First-principles data

We ran MACE-MPA-0 (machine-learned potential) on CrPtRuV (Pmmm) and found that its shear modulus (Hill average) is 110.8 GPa, its Young's modulus (Hill average) is 281.3 GPa, its Poisson's ratio (Hill average) is 0.270, its longitudinal speed of sound in a polycrystal is 5.417 km/s, its transverse speed of sound in a polycrystal is 3.041 km/s and its elastic Debye temperature is 419.7 K.
We ran PET-OMat-S (machine-learned potential) on Ni3Ti (I4/mmm) and found that its shear modulus (Hill average) is 80.31 GPa, its Young's modulus (Hill average) is 210.6 GPa, its energy relative to the P63/mmc structure is 47.91 meV/atom, its Poisson's ratio (Hill average) is 0.311, its longitudinal speed of sound in a polycrystal is 6.083 km/s and its transverse speed of sound in a polycrystal is 3.183 km/s.
We ran HSE on Ag2Al3Mo2Ni (P4mm) (remark: doubtful: the run may have ended in a false, metastable or unconverged electronic or spin state) and found that its shear modulus (Hill average) is 58.21 GPa, its Young's modulus (Hill average) is 148.8 GPa, its elastic constant C11 is 161.0 GPa, its elastic constant C12 is 129.5 GPa, its elastic constant C13 is 57.86 GPa and its elastic constant C33 is 195.9 GPa.
We ran GGA-PBEsol on magnesium hexafluorostannate (MgSnF6) (R-3) and found that its shear modulus (Hill average) is 27.20 GPa, its Young's modulus (Hill average) is 54.34 GPa, its elastic constant C11 is 47.14 GPa, its elastic constant C12 is -19.31 GPa and its elastic constant C13 is 17.45 GPa.
When Ru3Sn4 (R-3m) is calculated with SevenNet-l3i5 (machine-learned potential), the shear modulus (Hill average) is 21.70 GPa, the Young's modulus (Hill average) is 61.32 GPa, the elastic constant C11 is 150.0 GPa, the elastic constant C12 is 110.8 GPa, the elastic constant C13 is 95.63 GPa and the elastic constant C33 is 151.5 GPa.
We ran PET-OMAD-S (machine-learned potential) on AuNaS (Cmcm) and found that its shear modulus (Hill average) is 7.77 GPa, its Young's modulus (Hill average) is 20.81 GPa, its Poisson's ratio (Hill average) is 0.340, its longitudinal speed of sound in a polycrystal is 2.286 km/s, its transverse speed of sound in a polycrystal is 1.125 km/s and its elastic Debye temperature is 132.8 K.
When Cd2GeLa2 (Cmcm) is calculated with MACE-MPA-0 (machine-learned potential), the shear modulus (Hill average) is 20.63 GPa, the Young's modulus (Hill average) is 54.13 GPa, the Poisson's ratio (Hill average) is 0.312, the longitudinal speed of sound in a polycrystal is 3.355 km/s, the transverse speed of sound in a polycrystal is 1.755 km/s and the elastic Debye temperature is 191.3 K.
We ran r²SCAN on MgS4Ta2 (Imm2) (4 GPa) and found that its shear modulus (Hill average) is 33.11 GPa, its Young's modulus (Hill average) is 90.79 GPa, its Poisson's ratio (Hill average) is 0.371, its longitudinal speed of sound in a polycrystal is 4.832 km/s and its transverse speed of sound in a polycrystal is 2.188 km/s.